Computed values

La/Al co-substituted Sr5Ti4O13 (Ruddlesden-Popper phase, 1 La replacing Sr and 1 Al replacing Ti in 2 f.u.), minimum-energy configuration among those examined, symmetry C2, at zero applied stress by r2SCAN+rVV10 (remark: not checked against measurements) -> avg. bond distance for Al 1.918 angstrom, minimum bond length around Al 1.896 angstrom, effective coordination number (ECN) of aluminum 6, maximum Al displacement from the ideal position 0.03 angstrom, maximum O displacement from the ideal position 0.29 angstrom